Simulation summary

SrNiZnGa (R3m, #160)
functional: HSE06
calculated electronic band gap: 0.00 eV

Mg<sub>3</sub>Se<sub>2</sub>Te (I-4m2, #119)
functional: PBEsol
remark: doubtful
hole effective mass (harmonic mean over directions): 0.745 mₑ

Al<sub>4</sub>N<sub>3</sub>P (Cm, #8)
functional: r2SCANh
calculated electronic band gap: 1.00 eV

MoAl (Fd-3m, #227)
functional: r2SCAN
compression modulus: 197 GPa